First-principles data

Calculations on Cu2HgSiTe4 (103) (I-42m) with a HfSiS (001) (P4/nmm) overlayer with r2SCAN+rVV10 yield a shortest distance across of 2.26 Å and an interface dipole of -0.01 eV.
Calculations on MnTe (11-20) (P63/mmc) with a ZnCN2 (110) (I-42d) overlayer with r2SCAN+rVV10 with HSE06 band edges yield a valence offset (film less substrate) of -2.09 eV and a conduction offset (film less substrate) of 1.76 eV.
Calculations on YIr2 (100) (Fd-3m) with a HfH2 (101) (I4/mmm) overlayer with r2SCAN+rVV10 yield a work of separation of 3.10 J/m², a shortest distance across of 1.73 Å and a contact potential of -0.89 eV.
With DFT (r2SCAN), we obtain for the 4H-SiC/Mg0.5Si0.5O0.91N0.39 interface (remark: a learned potential made the glass) an insulator density of 2.717 g/cm³ and an insulator's optical permittivity of 2.877.
Calculations on P-4m2 AlGaAs2(112) [zincblende (110)] on P-4m2 AlInAs2(100) [zincblende (110)], fit 4 with hybrid DFT (HSE06) (remark: not checked against measurements) yield a valence offset (film less substrate) of -0.19 eV and a conduction offset (film less substrate) of 0.16 eV.
With r2SCAN+rVV10 with HSE06 band edges, we obtain for a bilayer with MoSi2N4 on top of PbFI (remark: this method failed a lab check: barrier for holes) a hole barrier from the lower sheet into the upper of -0.989 eV.
With r2SCAN+rVV10, we obtain for PbClF (001) (P4/nmm) with a GeO2 (100) (P42/mnm) overlayer a work of separation of 0.23 J/m², a shortest distance across of 3.11 Å and an interface dipole of 0.06 eV.
Calculations on the GaN/Dy0.7Mg0.3O1.35 interface with r2SCAN with hybrid band edges (remark: a learned potential made the glass; this method failed a lab check: barrier for electrons; 4f levels left out) yield an electron barrier of 1.372 eV.
With a dielectric-dependent hybrid + spin-orbit coupling, we obtain for NaNbO3/LaAlO3 on LaAlO3(001) a hole barrier from the first layer into the second of -0.085 eV, a calculated first layer's gap of 3.529 eV and a calculated second layer's gap of 5.680 eV.
With r2SCAN+rVV10, we obtain for BaTe3 (101) (P-421m) with a NbSi2 (0001) (P6222) overlayer (remark: this method failed a lab check: work of separation) a work of separation of 1.51 J/m².
Calculations on YOF (0001) (R-3m) with an Al6Ge5 (11-20) (R-3c) overlayer with r2SCAN+rVV10 with HSE06 band edges yield a valence offset (film less substrate) of 4.48 eV and a conduction offset (film less substrate) of -1.37 eV.
With r2SCAN+rVV10, we obtain for the Fe (110)/A-type sesquioxide-structured La2O3 (0001) interface (remark: this method failed a lab check: a work of adhesion's change between two substrates) a work of separation of 1.37 J/m², a work of adhesion (at most twice the metal's surface energy) of 1.37 J/m² and a contact angle of 121 degrees.
With r2SCAN+rVV10, we obtain for bilayer Sr2CoO2Br2 (remark: this method failed a lab check: normal stiffness) a normal stiffness of 48.0 GPa/nm.
With HSE06 + spin-orbit coupling, we obtain for the CdS0.0625Se0.625Te0.3125–In0.125Ga0.875As0.125Sb0.875 heterointerface, pseudomorphic on GaSb(110) a hole barrier from the first layer into the second of -1.017 eV, a calculated first layer's gap of 1.140 eV and a calculated second layer's gap of 0.393 eV.
Calculations on Ge-doped Sc3Si5(11-20)/Si(001) interface (Ge on Si site) (0.56×10¹⁴ per cm²) with DFT (r2SCAN) (remark: an idealized interface; this method failed its lab check) yield a segregation energy (from the interior of Si) of -0.22 eV, a segregation energy (from the interior of Sc3Si5) of -0.16 eV and a shift of the electron barrier (doped less clean) of 0.01 eV.
Calculations on a crystalline W3HfN4/ZrO2 gate stack with DFT (r2SCAN) (remark: a learned potential made the glass; this method failed its lab check) yield an effective work function of 4.220 eV.